Sr₂TiPtO₆ (space group I4/m) was studied in r²SCAN, where its average volume per atom equals 12.1 A^3/atom.
Within HSE06, MnAl (space group Pm-3m) (+1.6% biaxial strain in the (110) plane) is found to have an average volume per atom of 15.3 A^3/atom.
PdSnSb (space group F4̄3m) was studied in BLYP, where its average volume per atom equals 25.6 A^3/atom.
Within vdW-DF3-opt1, Li₇O₂Cl₃ (space group I4/mmm) is found to have an average volume per atom of 12.3 A^3/atom.